Within LAK on r2SCAN geometries, an In atom (bonded to 6 O at 2.09 to 2.40 Å) in amorphous multicomponent oxide with In, Ga and Zn cations in a mole ratio of 5:1:3 (quenched structure 4, no defects) (remark: such values missed their lab check, which had only other elements; a learned potential made the glass) is found to have a QCC C_Q for In-115 of -290 MHz.

the palladium–xenon neutral-atom pair in isolation (lowest electronic state found, relative to the separated-atom limit) was studied in scalar-relativistic MP2 (remark: not checked against measurements), where its potential energy of interaction with the atoms 1 Å apart equals 281.1 eV, its potential energy of interaction with the atoms 1.1 Å apart equals 177.8 eV, its potential energy of interaction with the atoms 1.2 Å apart equals 112.8 eV, its potential energy of interaction with the atoms 1.3 Å apart equals 71.84 eV, its potential energy of interaction with the atoms 1.4 Å apart equals 45.91 eV and its potential energy of interaction with the atoms 1.5 Å apart equals 29.25 eV.

SiHCH3* → CH3* + SiH* on Mo(110) was studied in optB88-vdW//rev-vdW-DF2 (remark: not checked against measurements), where its reaction energy relative to isolated adsorbed species, without coadsorbate interactions equals -0.02 eV.

TaNiP (space group Pnma) (r2SCAN structure, axes b < a < c) was studied in HSE06 + Boltzmann transport with a constant mean free path (remark: the same calculation in r2SCAN missed its lab check), where its effective carrier density derived from the magnitude of the averaged Hall coefficient at 295 K equals 0.368 ×10²² cm⁻³ and its Hall mobility at 295 K normalized to a 1 nm mean free path equals 3.66 cm2/V·s.

Within r2SCAN+rVV10//rev-vdW-DF2, the reaction AlBrI2* → AlI2* + Br* on Al-terminated Al3Ti(110) (remark: this method puts whole depositions too far uphill) is found to have a reaction energy relative to isolated adsorbed species, without coadsorbate interactions of 0.03 eV.

gaseous SiMe(OSiH3) (name: methyl(siloxo)silicon) was studied in binary-encounter-Bethe (BEB) theory on Hartree-Fock orbitals with an ωB97M-V threshold (remark: not checked against measurements), where its electron-impact TICS at 70 eV equals 11.5 Å², its electron-impact TICS at 100 eV equals 11.0 Å², its electron-impact TICS at 200 eV equals 8.54 Å², its electron-impact TICS at 500 eV equals 4.92 Å² and its electron-impact TICS at 1000 eV equals 2.95 Å².

Within DFT-r2SCAN, wurtzite GaN with 33.3% Lu on the cation sublattice ((0001) film, +3% epitaxial strain, one Ga32Lu16N48 SQS supercell, single-domain state) (remark: the same calculation in r2SCAN+rVV10 missed its lab check) is found to have an out-of-plane d33,f of a substrate-clamped film of 13.00 pm/V.

gaseous SeF6⁺ (doublet, in loosely held pieces, cation of: selenium hexafluoride) was studied in ωB97X-D3(BJ), where its distance between the closest pair of selenium and fluorine atoms equals 1.631 angstrom.

Within DFT-r2SCAN, a freestanding 0.46 nm thick membrane with (111) surface orientation, made of Al1 Mo3 (space group #223) (7-layer slab, Al-terminated on both sides) (remark: this method missed its lab check on elements' work functions) is found to have a Φ of 4.00 eV.

A surface Ta atom (bonded to H and 5 N; 0.5 Å below the adsorbate-free surface's top heavy atom) beside reacted SiHMe3 (split into C3H9Si (on N) and H (on Ta)) on bare cubic TaN(100), distorted (coverage 0.65 per nm²) was studied in r2SCAN+rVV10 (remark: the thin slab distorts; the surface is metastable, as it has a lower form; other products may be lower), where its d_Ta-H equals 1.79 angstrom, its shortest Ta–N bond equals 2.24 angstrom and its d_max(Ta–N) equals 2.35 angstrom.

the reaction Ti(N(CH3)2)2(NH2)(Cp)* → Ti(N(CH3)2)2Cp(NH)* + H* on N/Ti-terminated TiN(100) was studied in optB88-vdW//rev-vdW-DF2 (remark: the same calculation in rev-vdW-DF2 missed its lab check), where its forward activation barrier from the adsorbed reactant equals 1.20 eV.

Within HSE06 on r2SCAN+rVV10 geometries, orthorhombic antipolar HfO2 (space group No. 61, Pbca) containing lanthanum on 18.8% of its cation sites and charge-balancing oxygen vacancies on 4.69% of its O sites (fully relaxed, single Hf26La6O61 SQS) (remark: not checked against measurements; the polar phase is strongly distorted; the antipolar phase is strongly distorted) is found to have an E_HOMO − E_HOMO(polar Pca2_1 phase), anion-aligned of 0.07 eV and a ΔEC relative to the polar Pca21 phase (aligned at the anions) of -0.07 eV.

A vacancy of O next to a vacancy of O in alpha-quartz SiO2 (space group P3221) (charge -1, spin 1/2, about C2 symmetry, nucleus: O with 2 Si at 1.62 Å, 6.03 Å from the atom with the most spin, mean of 2 alike) was studied in DFT-HSE06, where its isotropic ¹⁷O HFCC equals -4.01 MHz, its anisotropic part b of the ¹⁷O hyperfine interaction (A∥ = a_iso + 2b) equals -0.15 MHz, its eQV_zz/h at the ¹⁷O nucleus equals -5.56 MHz, its EFG asymmetry parameter η equals 0.16 and its spin-up minus spin-down electron count in the atom's Voronoi cell equals 0.002 electrons.

the loss of one H atom from adsorbed CH2CHO to the W(110) surface, leaving CHCHO* and H* was studied in optB88-vdW//rev-vdW-DF2 (remark: not checked against measurements), where its reaction energy relative to isolated adsorbed species, without coadsorbate interactions equals -0.47 eV.

A Fe_i center in zincblende InP was studied in DFT-HSE06 (remark: a lower state may be missing; this method missed its lab check on levels), where its zero-phonon transition energy for electron capture by the q = +2 defect equals 0.78 eV, its lattice relaxation energy for electron capture by the +2 charge state equals 0.18 eV, its average vibrational quantum for electron capture by a centre of charge +2 equals 27 meV, its Huang–Rhys factor (lower bound) for electron capture in the +2 charge state equals 6.7, its classical energy barrier to non-radiative electron capture by the defect in charge state +2 equals 0.49 eV and its emission peak energy for radiative electron capture in charge state +2 equals 0.60 eV.

Li1 Nb1 O3 (space group #161) (LiNbO3-type crystal, [01-1-1] shear loading on (01-12), cell otherwise free to relax) was studied in RPBE, where its shear stress (true) at 1.4% applied shear strain equals 0.89 GPa, its shear stress (true) at 3.5% applied shear strain equals 2.22 GPa, its shear stress (true) at 5.2% applied shear strain equals 3.27 GPa, its shear stress (true) at 6.1% applied shear strain equals 3.75 GPa, its shear stress (true) at 7% applied shear strain equals 4.20 GPa and its shear stress (true) at 7.9% applied shear strain equals 4.56 GPa.